Calculated properties

[r2SCAN on r2SCAN+rVV10 geometries] bare hexagonal La2O3(0001), O atom (bonded to C, and to 3 La of the surface) of intact adsorbed Mo(CO)6, coverage 0.83 per nm² (remark: a bond of the surface opens): Bader charge of O (ground state) = -1.33 e